[r2SCAN meta-GGA] amorphous Co-Nb-B alloy (15 at.% Nb and 7 at.% B, balance Co) (remark: a learned potential made the glass; this method failed its lab check): vibrational thermal conductivity κ_vib (300 K) = 0.87 W/mK